Computed values

[r2SCAN] rhombohedral CoPtO₂ (space group R3̄m), +1.2% biaxial strain in the (0001) plane: strain normal to the (0001) plane = -0.518 %
[r2SCAN] hexagonal Au₂ScHgSi₂ (space group P6̄m2), +4.5% biaxial strain in the (0001) plane: strain normal to the (0001) plane = -4.196 %
[r2SCAN] trigonal AgYSeS (space group P3m1), +1% biaxial strain in the (0001) plane: strain normal to the (0001) plane = -0.940 %
[r2SCAN+rVV10] hexagonal Mo₂WSe₂Te₄ (space group P6̄m2), -4.5% biaxial strain in the (0001) plane: strain normal to the (0001) plane = 1.925 %
[r2SCAN] B4N3As (space group P3m1), +1.2% biaxial strain in the (0001) plane: strain normal to the (0001) plane = -0.686 %
[r2SCAN+rVV10] trigonal PbSnGe₂Te₆ (space group P312), -0.5% biaxial strain in the (0001) plane: strain normal to the (0001) plane = 0.179 %
[r2SCAN] rhombohedral Ge₃Si₂ (space group R3̄m), +3% biaxial strain in the (0001) plane: strain normal to the (0001) plane = -0.975 %
[r2SCAN] hexagonal tripotassium phosphide (space group P6₃/mmc), +2.4% biaxial strain in the (0001) plane: strain normal to the (0001) plane = -0.625 %
[HSE06] rhombohedral AlGa₃InN₅ (space group R3m), -0.8% biaxial strain in the (0001) plane: strain normal to the (0001) plane = 0.362 %
[r2SCAN] rhombohedral CoLuH₆ (space group R3̄m), +0.75% biaxial strain in the (0001) plane: strain normal to the (0001) plane = -0.410 %
[r2SCAN] rhombohedral WIn₆O₁₂ (space group R3̄), +1.5% biaxial strain in the (0001) plane: strain normal to the (0001) plane = -1.260 %
[HSE06] hexagonal BiNaK₂ (space group P6₃/mmc), -2% biaxial strain in the (0001) plane: strain normal to the (0001) plane = 1.001 %
[r2SCAN] rhombohedral Al₂In₂PSb₃ (space group R3m), -3% biaxial strain in the (0001) plane: strain normal to the (0001) plane = 1.677 %
[r2SCAN] rhombohedral Al₂GaScN₄ (space group R3m), +0.75% biaxial strain in the (0001) plane: strain normal to the (0001) plane = -0.336 %
[HSE06] Cd5Hg3S8 (space group P3m1), -1% biaxial strain in the (0001) plane: strain normal to the (0001) plane = 0.887 %
[HSE06+D3] rhombohedral Zr₃SeS₅ (space group R3), -1% biaxial strain in the (0001) plane: strain normal to the (0001) plane = 0.367 %